Crystal, Space group, Case, Theory, Remark, Result
vanadium phosphide (V2P), "Pnma, #62", -, optB88-vdW//rev-vdW-DF2, not checked against measurements, enthalpy of formation at 298 K from solid V and black phosphorus (harmonic approximation) -0.753 eV atom⁻¹
Si(100)-(2×1):Cl with one Cl per dimer atom, -, "reaction Mo(CO)6 → Mo(CO)5* + CO, A = 1.18 nm² per cell", HSE06-D3(BJ)//r²SCAN+rVV10 with a ωB97M-V cluster correction, r2SCAN+rVV10 missed its lab check on barriers, apparent barrier (transition state vs. separated reactants) 1.01 eV
[MoF3(H2O)3] (solvent: water), -, "geometry: octahedral, multiplicity: 4", B3LYP-D4/C-PCM with no outer waters, -, Mo–F bond length 2.005 angstrom; Mo–OH2 bond length 2.220 angstrom
amorphous In-Zn oxide (In:Zn = 1:1), -, "O atom (bonded to 3 In; to 4 In without the defect; 3.60 Å from the defect) at interstitial H (charge -1; as a hydroxyl; nearest metals In at 2.7 Å, In at 2.7 Å, In at 2.9 Å, In at 3.1 Å and Zn at 3.1 Å)", r2SCAN meta-GGA, "such values missed their lab check; a learned potential made the glass; it may ionize in a larger cell; metals trap two of the electrons, and in HSE06 such forms are almost never as stable as charge +1; includes a lasting rearrangement of the glass; the sign means little, as η is near 1", electric quadrupole coupling constant C_Q of the O-17 nucleus -4.69 MHz; quadrupolar asymmetry parameter η_Q 0.94